Q: What does r²SCAN+rVV10 give for one HF molecule in amorphous SiO2 (low density) (single-cell bottleneck in a ring containing 11 silicon and 11 oxygen atoms, center-to-nearest-atom distance 2.77 Å in the pristine glass, closest approach 1.93 Å between H and O) (remark: not checked against measurements; the glass is a bond-switching model; one of the path's saddles is unconfirmed, so the barrier may be too low; a lower path may be missing)?
A: The Ea for permeation (highest transition state on the easiest route through the glass vs. the free gas) is -0.24 eV, the energy barrier for diffusion along the easiest path through the glass (highest point minus lowest-energy site) is 0.33 eV and the ΔZPE (permeation barrier) is 0.05 eV.